A (010)-oriented surface of monoclinic CaLaMgTaO6 (space group Pc, monoclinic) was studied in band alignment (HSE06, as a correction to r2SCAN+rVV10), where its lower of the HSE06 electron and hole injection barriers from GaAs equals 2.09 eV, its hole barrier height Φh from GaAs (HSE06, most stable facet) equals 2.35 eV and its E_CBM − E_CBM(GaAs) for the most stable facet in HSE06 equals 2.09 eV.
A (110)-oriented surface of zinc selenide was studied in band alignment (HSE06, as a correction to r2SCAN+rVV10), where its lower of the HSE06 electron and hole injection barriers from GaAs equals 0.02 eV, its hole barrier height Φh from GaAs (HSE06, most stable facet) equals 1.00 eV and its E_CBM − E_CBM(GaAs) for the most stable facet in HSE06 equals 0.02 eV.
Within band alignment (HSE06, as a correction to r2SCAN+rVV10), a (01-12)-oriented surface of delafossite-type copper tantalum nitride (remark: the crystal distorts in a learned potential) is found to have a lower of the HSE06 electron and hole injection barriers from GaAs of -0.24 eV, a hole barrier height Φh from GaAs (HSE06, most stable facet) of 0.31 eV and an E_CBM − E_CBM(GaAs) for the most stable facet in HSE06 of -0.24 eV.
Within band alignment (HSE06, as a correction to r2SCAN+rVV10), a (010)-oriented surface of monoclinic Ta3O6N (space group Cm, monoclinic) is found to have a lower of the HSE06 electron and hole injection barriers from GaAs of -0.40 eV, a hole barrier height Φh from GaAs (HSE06, most stable facet) of 2.32 eV and an E_CBM − E_CBM(GaAs) for the most stable facet in HSE06 of -0.40 eV.
A (11-20)-oriented surface of rhombohedral GdBiS3 (space group R3c, rhombohedral) was studied in band alignment (HSE06, as a correction to r2SCAN+rVV10) (remark: a learned potential puts a cut that couldn't be used 0.19 J/m² lower), where its lower of the HSE06 electron and hole injection barriers from GaAs equals 0.37 eV, its hole barrier height Φh from GaAs (HSE06, most stable facet) equals 0.56 eV and its E_CBM − E_CBM(GaAs) for the most stable facet in HSE06 equals 0.37 eV.
Within band alignment (HSE06, as a correction to r2SCAN+rVV10), a (001)-oriented surface of monoclinic Ba2HgO2Cl2 (space group C2/m, monoclinic) is found to have a lower of the HSE06 electron and hole injection barriers from GaAs of 1.17 eV, a hole barrier height Φh from GaAs (HSE06, most stable facet) of 1.17 eV and an E_CBM − E_CBM(GaAs) for the most stable facet in HSE06 of 2.44 eV.